Computed values

Q: What does revTPSS give for Ba2CaPbNb4O12 (space group I4/mmm) (remark: doubtful: it includes the strain energy of another functional's geometry)?
A: The mixing energy relative to BaCaNb2O6 and BaPbNb2O6 in the P4/mmm structure is 0.521 meV per atom.